Within r²SCAN-D4//ωB97X-D3(BJ), the gas-phase ion-pair formation e⁻ + HC3N → CHCC⁻ + N⁺ + e⁻ (parent molecule: cyanoacetylene) (remark: not checked against measurements; a ground state's spin is unsure) is found to have a thermodynamic threshold (T = 0 K) of 20.86 eV.